DFT results

Formula & Symmetry & Functional & Result \\
\hline
MgGeSn$_2$N$_4$ & I$\bar{4}$, No. 82 & r²SCAN & density of states within about 0.2 eV of the Fermi level 0.102 states/eV per atom \\
CdRuPBi & R3m, No. 160 & r²SCAN & density of states within about 0.2 eV of the Fermi level 0.546 states/eV per atom; mean Fermi velocity 5.103 10⁵ m/s \\